Simulation summary

rev-vdW-DF2 run on TiCpCl3 adsorbed on Si-terminated TiSi(210) (axes b < c < a) (remark: this method missed its lab check) finished: E_ads (negative if bound) = -2.08 eV, E_form using solid Ti and CH4, HCl and H2 gases as references = -0.94 eV
ωB97M-V//r2SCAN+rVV10 run on PH3 adsorbed on Ge(100)-(2×1), with one Cl on each dimer atom, coverage 0.78 per nm², intact (remark: not checked against measurements) finished: adsorption energy E_ads (negative = exothermic) = -0.16 eV
RPBE-D3//r2SCAN+rVV10 run on HCl adsorbed on a free monolayer of MoSe2, coverage 0.66 per nm², intact (remark: not checked against measurements) finished: adsorption energy E_ads (negative = exothermic) = -0.19 eV
r2SCAN+rVV10 run on Pt(MeCp)Me3 adsorbed on bare CoSi2(111), ending in a Si-Co-Si trilayer, adsorbed as the whole molecule, 0.91 per square nanometre (remark: not checked against measurements) finished: adsorption energy E_ads (negative = exothermic) = -0.87 eV
rev-vdW-DF2 run on BuNH2 adsorbed on TiN(111), with a full layer of NH in the places of the next N, adsorbed as the whole molecule, 1.08 per square nanometre (remark: not checked against measurements; an idealized termination) finished: adsorption energy E_ads (negative = exothermic) = -0.49 eV
optB88-vdW//rev-vdW-DF2 run on CH3C(O)CHCCH2 adsorbed on Si-terminated NiSi2(111) (remark: the same calculation in rev-vdW-DF2 missed its lab check) finished: E_ads (negative if bound) = -2.82 eV, formation energy referenced to gas-phase CH4, H2O and H2 = 4.32 eV
ωB97M-V//r2SCAN+rVV10 run on atomic Cl adsorbed on hydroxylated hexagonal La2O3(0001), with 10.0 OH per nm², surface coverage 0.83 /nm² (remark: not checked against measurements; one of several forms of this termination; the surface is metastable, as it has a lower form) finished: adsorption energy E_ads (negative = exothermic) = -2.12 eV, E_ads (vs. ½ Cl2) = -0.87 eV
rev-vdW-DF2//r2SCAN+rVV10 run on bare m-ZrO2(001) with adsorbed SiCl4, adsorbed as the whole molecule, 0.93 per square nanometre (remark: not checked against measurements; the surface is metastable, as it has a lower form; at best metastable, as a reacted form is lower in r2SCAN+rVV10) finished: adsorption energy E_ads (negative = exothermic) = -1.42 eV
ωB97M-V//r2SCAN+rVV10 run on ClF3 adsorbate on clean α-quartz SiO2(0001), siloxane-terminated, adsorbed as the whole molecule, 0.70 per square nanometre (remark: not checked against measurements) finished: adsorption energy E_ads (negative = exothermic) = -0.32 eV
RPBE-D3//r2SCAN+rVV10 run on MeSO3H adsorbed on bare monoclinic WO3(001), adsorbed as the whole molecule, 0.92 per square nanometre (remark: not checked against measurements) finished: adsorption energy E_ads (negative = exothermic) = -0.85 eV
r2SCAN+rVV10//rev-vdW-DF2 run on cyclo[CH(SiI3)CHCHCHCH]/PtSi(011), Si-terminated (axes b < a < c) (remark: the same calculation in rev-vdW-DF2 missed its lab check) finished: E_ads (negative if bound) = -2.73 eV, E_f (vs. HI(g), SiH4(g), CH4(g), H2(g)) = 1.76 eV
rev-vdW-DF2 run on SiO adsorbed on Ru(0001) precovered with 15.7 Si per nm², 1.02 nm² cell (remark: this method missed its lab check on clean surfaces; the layer is metastable) finished: E_ads (negative if bound) = -2.70 eV, adsorption energy relative to that on the clean surface (positive = destabilized) = 0.09 eV